Formula & Space group & System & Functional & Remark & Result & observed \\
\hline
ZrTi3Ge3Si5 & P2 & In substituting for Ge (next to 2 Ge, 3 Si, 3 Ti and 2 Zr), 1 in 9 & PBEsol & - & substitution energy E$_{sub}$ 1.51 eV & - \\
GaAl2P2Sb & I-4m2 & - & r2SCAN & - & volume per atom 23.2 Å^3/atom & - \\
Y4As3Te & Pmmm & neutral Te vacancy, 32-atom cell, from the pure elements & r2SCAN & - & ΔE$_{f}$ 3.74 eV & - \\
Hf3TaS4Se4 & Cm & neutral Se vacancy (site 1 of 4), 24-atom cell, from the pure elements & HSE06+D3(BJ) & doubtful: it includes the strain energy of another functional's geometry & ΔE$_{f}$ 4.30 eV & - \\
RuPt$_{4}$Cu$_{2}$Al & P4/mmm & neutral antisite Al on the Ru sublattice (AlRu), calculated in a cell of 32 atoms & r2SCAN & - & DOS within ~0.4 eV of E$_{F}$ 0.756 states/eV per atom & - \\
In$_{2}$Si$_{2}$O$_{7}$ & Fd$\bar{3}$m & Cd replacing In (CdIn), substitution level 1/8 & DD-RSH-CAM & - & calculated HOMO-LUMO gap 0.000 eV; total spin moment m$_{s}$ of the cell 1 μ_B; highest spin moment of any atom 0.157 μ_B & - \\
LiScNiSi & F$\bar{4}$3m & neutral Ni vacancy (VNi), calculated in a cell of 32 atoms & r2SCAN & - & mean outward relaxation of the nearest neighbours around the defect -0.049 Å; maximum host-atom displacement Δr$_{max}$ 0.149 Å & - \\
InSiS$_{3}$ & - & neutral In vacancy (VIn) in a sheet, pure-element reservoirs, 30-atom supercell & PBEsol+D3 & - & ΔE$_{f}$ 1.92 eV & - \\
Ta3V2C5 & - & (100) film, about 9 Å thick ({211} on the underlying cubic axes), with Nb for the outermost Ta & v2-sregTM & - & E$_{vac}$ − E$_{F}$ 4.06 eV & - \\
Y$_{6}$SnP$_{2}$S$_{3}$ & P$\bar{1}$ & neutral antisite S on the P sublattice (SP), pure-element reservoirs, 36-atom supercell & SevenNet-0 (machine-learned potential) & - & ΔE$_{f}$ -0.66 eV & - \\
MoCo2Pt & - & (100) film, about 7 Å thick, with Ir for the outermost Co & PBEsol+DMFT & - & largest long-lived d-shell local moment in the paramagnetic state 0.593 μ_B; maximum instantaneous local moment of a d shell 1.807 μ_B; quasiparticle mass enhancement 1.433 & - \\
rhombohedral ordered In$_{0.2}$Ga$_{0.2}$Al$_{0.6}$Sb & R3m & - & HISS & - & calculated E$_{g}$^dir 1.085 eV; orientationally averaged effective hole mass (harmonic average) 0.191 m_0 & - \\
(1 0 0)-oriented Cs$_{2}$HgClBr$_{3}$ surface & Immm & 8.2 Å slab & PBEsol & - & electron affinity 3.87 eV & - \\
Sr2NiGe & R3m & Zn substituting for Ge, 1 in 7 & BLYP & doubtful: it includes the strain energy of another functional's geometry & substitution energy E$_{sub}$ 0.75 eV & - \\
Y2Sc2AlN5 & C2/m & (100) surface, 14.1 Å film & PBEsol & - & E$_{surf}$ 2.93 J m-2 & - \\
AuCoF$_{6}$ & - & free-standing 2D crystal & vdW-DF-cx & - & electron affinity 7.49 eV & - \\
RhPd$_{3}$Au$_{5}$ & Imm2 & - & PBEsol & - & volume per atom 15.7 Å^3/atom & - \\
V$_{12}$Al$_{3}$Ge & Pmmm & - & HSE06 & - & DOS within ~0.4 eV of E$_{F}$ 0.929 states/eV per atom & - \\
Rb2SeCl6 & Fm-3m & W substituting for Se, 1 in 4 & r2SCAN & - & total spin moment m$_{s}$ of the cell 2 μ_B; highest spin moment of any atom 1.385 μ_B & - \\
MgPSe3 & - & Te substituting for Se in a sheet, 1 in 24 & PBEsol & - & ionization energy 5.82 eV & - \\
Ni2Si3 & P63/mmc & Pt substituting for Ni, 1 in 12 & r2SCAN & - & DOS within ~0.4 eV of E$_{F}$ 0.262 states/eV per atom & - \\
HfZr5MnZn5 & Imm2 & - & SevenNet-0 (machine-learned potential) & - & volume per atom 18.3 Å^3/atom & - \\
Sr$_{2}$Cu$_{3}$InGe$_{4}$ & P$\bar{4}$m2 & Ga replacing In (GaIn), substitution level 1/4 & LDA & doubtful: it includes the strain energy of another functional's geometry & substitution energy E$_{sub}$ -0.28 eV & - \\
LaVO$_{4}$ & I4$_{1}$/a & Cl replacing O (Cl$_{O}$), with 12.5% chlorine & PBEsol+DMFT & - & largest long-lived d-shell local moment in the paramagnetic state 0.991 μ_B; maximum instantaneous local moment of a d shell 1.596 μ_B & - \\
(11$\bar{2}$0)-oriented Ni$_{3}$Au$_{2}$CuSn$_{6}$ surface & P$\bar{3}$1m & 10.6 Å slab & r2SCAN & - & mean nearest-neighbour distance 2.574 Å; slab thickness between the outermost nuclei 9.336 Å; minimum distance between any two atoms 2.520 Å & - \\
BaTiO$_{3}$ & Pm & neutral O vacancy (VO) (next to 2 Ti), calculated in a cell of 30 atoms & PBEsol & doubtful: the moment doesn't fit the electron count, so bands are partly filled on this k-mesh & calculated widest band gap in the vicinity of the Fermi level 1.921 eV; calculated HOMO-LUMO gap 0.000 eV & undoped BaTiO3 (tetragonal, P4mm): band gap 3.3 eV \\
PbSnTe$_{2}$ & Amm2 & free-standing 2D crystal, 1-layer & rSCAN & doubtful & electron affinity 3.10 eV & - \\
1T-PdS$_{2}$ & P$\bar{3}$m1 & - & r2SCAN & - & DOS within ~0.4 eV of E$_{F}$ 0.300 states/eV per atom & - \\
ZnPSeS$_{2}$ & - & neutral antisite Se on the P sublattice (SeP) in a sheet, calculated in a cell of 30 atoms & HSE06 & doubtful: the cell, or its vacuum, may be too small for this result & E$_{vac}$ − E$_{F}$ 5.38 eV & - \\
TaNb4 & I4/m & - & HSE03 & - & volume per atom 17.9 Å^3/atom & - \\
Zr$_{5}$Te$_{4}$ & I4/m & Bi replacing Zr (BiZr) (12-fold site), substitution level 1/15 & PBEsol & - & DOS within ~0.4 eV of E$_{F}$ 0.566 states/eV per atom & - \\
LaNi$_{4}$Si & Cmmm & neutral Si vacancy (VSi), calculated in a cell of 36 atoms & r2SCAN & - & DOS within ~0.4 eV of E$_{F}$ 0.583 states/eV per atom & - \\